Computed values

## HfZrO4 (P21), interstitial As, an ordered alloy, with the pure elements as reservoirs
rev-vdW-DF2 with HSE06 band edges results
remark: a lower state may be missing; not checked against measurements
thermodynamically stable charge state at E_F = E_VBM + E_g/2: 3 e

## Se_S substitution with a neighbouring V_S on the far side of free-standing 1L 2H-WS2
r²SCAN+rVV10 results
equilibrium charge state at midgap: 0.00 e

## Co on Mo's site beside an adatom of H in free-standing monolayer 2H-MoS2
dielectric-dependent range-separated hybrid r²SCAN results
equilibrium charge state at midgap: 0.00 e
highest stable charge state: 1 e
stable charge state, min.: -1 e

## substitutional W on the Te site in freestanding 2H-MoTe2 monolayer
dielectric-dependent range-separated hybrid r²SCAN results
equilibrium charge state at midgap: 0.00 e
highest stable charge state: 1 e
stable charge state, min.: -1 e